Simulation summary

uncovered (110) face of tungsten, surface W atom (bonded to 10 W, and to Ta of the adsorbate; 0.1 Å below the adsorbate-free surface's top heavy atom) beside intact adsorbed TaCl5, adsorbed at an areal density of 0.88/nm²
functional: RPBE ΔSCF on r2SCAN+rVV10 geometries
remark: its lab check passed, but had no case like this; partly dissociated, with a bond stretched by over 18%; at best metastable, as a reacted form is lower
W 4f7/2 binding energy (referenced to the Fermi level, calibrated to one measured line): 30.80 eV
tungsten 4f7/2 core-electron binding energy shift (ΔCEBE) from the same level in the substrate: -0.59 eV